Calculations on trigonal Cd2Ba2O2SeS in P3m1, trigonal with r2SCAN+rVV10 shifted to the HSE06 gap yield a n_∞ of 2.17, a high-frequency relative permittivity of 4.72, a real part of the complex refractive index at 589 nm of 2.29, a long-wavelength Δn of 0.143, an optical birefringence at 589 nm of 0.191 and a photon energy at which the direct absorption coefficient reaches 1 μm⁻¹ of 2.66 eV. With r2SCAN shifted to the HSE06 gap, we obtain for cubic TaLaBa2O6 in Fm-3m, cubic a n_∞ of 2.01, a high-frequency relative permittivity of 4.04, a real part of the complex refractive index at 589 nm of 2.05, an Abbe no. of 35, a photon energy at which the direct absorption coefficient reaches 1 μm⁻¹ of 5.17 eV and a calculated E_onset − E_g of 0.20 eV. With r2SCAN+U shifted to the HSE06 gap, we obtain for orthorhombic terbium chromite a n_∞ of 2.10, a high-frequency relative permittivity of 4.43, a real part of the complex refractive index at 589 nm of 2.15, a long-wavelength Δn of 0.033, an optical birefringence at 589 nm of 0.037 and an Abbe no. of 37. Calculations on orthorhombic CuRb3Cl5 in Ibam, orthorhombic with r2SCAN+rVV10 shifted to the HSE06 gap yield a n_∞ of 1.66, a high-frequency relative permittivity of 2.75, a real part of the complex refractive index at 589 nm of 1.74, a long-wavelength Δn of 0.041, an optical birefringence at 589 nm of 0.065 and a photon energy at which the direct absorption coefficient reaches 1 μm⁻¹ of 2.34 eV.